With r²SCAN, we obtain for Zr3NiPt2Ga2Al (space group Amm2) a colour parameter L* of 78, a redness (a*) of 1, a CIELAB b* of 4 and a C*ab of 4.
Calculations on Zr3Fe2Co (space group Cmmm) with r²SCAN yield a colour parameter L* of 77, a redness (a*) of -1, a CIELAB b* of 2 and a C*ab of 2.
With r²SCAN, we obtain for Mg3Pd7P4 (space group C2/m) a colour parameter L* of 72, a redness (a*) of 4, a CIELAB b* of 1 and a C*ab of 4.
Calculations on SrPt2Zn2 (space group No. 139) with r²SCAN yield a colour parameter L* of 76, a redness (a*) of -2, a CIELAB b* of -2 and a C*ab of 3.
Calculations on SrGa (space group Cmcm) with r²SCAN yield a colour parameter L* of 72, a redness (a*) of -3, a CIELAB b* of 3 and a C*ab of 4.
With r²SCAN, we obtain for Pd9PtSn2 (space group No. 123) a colour parameter L* of 83, a redness (a*) of 2, a CIELAB b* of 3 and a C*ab of 3.
With r²SCAN, we obtain for Ru2ZrAl (space group No. 123) a colour parameter L* of 74, a redness (a*) of 0.00, a CIELAB b* of -5 and a C*ab of 5.
Calculations on Sc2Ta (space group C2/m) with r²SCAN yield a colour parameter L* of 81, a redness (a*) of -1, a CIELAB b* of 2 and a C*ab of 3.
Calculations on YRhAl5 (space group P4/mmm) with r²SCAN yield a colour parameter L* of 78, a redness (a*) of 1, a CIELAB b* of 3 and a C*ab of 3.
Calculations on L12 Pt3Ga with r²SCAN yield a colour parameter L* of 84, a redness (a*) of 0.00, a CIELAB b* of -2 and a C*ab of 2.
With r²SCAN, we obtain for Ti2VMo (space group No. 225) a colour parameter L* of 77, a redness (a*) of 1, a CIELAB b* of 0.00 and a C*ab of 1.
Calculations on hexavanadium tridecaoxide (space group No. 12) with r2SCAN+U yield a colour parameter L* of 52, a redness (a*) of 9, a CIELAB b* of -2 and a C*ab of 9.